Computed values

* Ba6Sr8Ni (R-3), (11-20) surface, 11.3 Å film: DFT-HSE06 near-Fermi-level density of states (DOS, window half-width ≈ 0.2 eV) 1.050 states/eV per atom